Calculated properties

Formula  System  Method  Remark  Result
amorphous SiO2 with 4.1 OH per nm²  tricarbonyl(2,3-dimethylbutadiene)ruthenium adsorbed on a full inhibitor layer of butylphosphonic acid (bound by BuPO3H2 + OH* → PC4H10O3* + H2O; 3.4 per nm²), less one molecule per cell,, 1.45 nm² cell, gas at 10 Pa  transition-state theory on rev-vdW-DF2//r2SCAN+rVV10  not checked against measurements; one patch of a glass that a learned potential made; the slab has a lower form; with estimated vibrations  log10 of the equilibrium fractional coverage by the intact molecule, ignoring reactions (250 °C) -8.4
NH₂/NH-terminated amorphous Si₃N₄ (4.3 NH₂/nm², 4.3 NH/nm²)  tetrakis(dimethylamido)hafnium adsorbed on a full inhibitor layer of HCOOH (bound by HCOOH + NH2* → CHO2* + NH3; 4.3 per nm²), less one molecule per cell,, 1.16 nm² supercell, gas pressure 10 Pa  transition-state theory on optB88-vdW//r2SCAN+rVV10  not checked against measurements; one patch of a glass that a learned potential made; the slab has a lower form; with estimated vibrations  log10 of the equilibrium fractional coverage by the intact molecule, ignoring reactions (250 °C) -6.9
clean W(110) surface  MoCl5 adsorbed on a full inhibitor layer of p-toluidine (bound by toluidine → C7H8N* + ½ H2; 2.0 per nm²), 1.48 nm² supercell, gas pressure 10 Pa  transition-state theory on r2SCAN+rVV10  not checked against measurements; each molecule is taken to wait as the bound ion; the adsorbed precursor is ionized, so this holds only at about one per cell; with estimated vibrations  log10 of the equilibrium fractional coverage by the intact molecule, ignoring reactions (400 °C) 0.0
amorphous HfO₂ film surface with an areal OH density of 6.7/nm²  ethanol adsorbed, 1.19 nm² supercell, gas pressure 10 Pa  transition-state theory on rev-vdW-DF2//r2SCAN+rVV10  not checked against measurements; one patch of a glass that a learned potential made  log10 of the equilibrium fractional coverage by the intact molecule, ignoring reactions (250 °C) -4.0
clean Ru(0001) surface  tricarbonyl(trimethylenemethane)ruthenium adsorbed on a full inhibitor layer of ethanethiol (bound by EtSH → C2H5S* + ½ H2; 6.3 per nm²), 1.57 nm² supercell, gas pressure 10 Pa  transition-state theory on optB88-vdW//r2SCAN+rVV10  not checked against measurements; with estimated vibrations  log10 of the equilibrium fractional coverage by the intact molecule, ignoring reactions (250 °C) -10.1